Calculated properties

Calculations on Bi2Ge2O7 (C2/m) (at 12 GPa) with HSE06 yield a theoretical E_g (direct) of 3.416 eV.

With HSE06, we obtain for HgCd3Se2Te2 (No. 35) a theoretical E_g (direct) of 0.938 eV.